Task: estimate the r²SCAN result for a periodically ordered alloy containing 1 Sn_Si per 8 Si lattice sites in elemental silicon (Si) (space group Fd-3m, No. 227) (charge-neutral Si<sub>7</sub>Sn cell with P-43m symmetry) (remark: good to about 1 Å³).
Answer: volume change per Sn atom relative to the pure host 12.6 Å3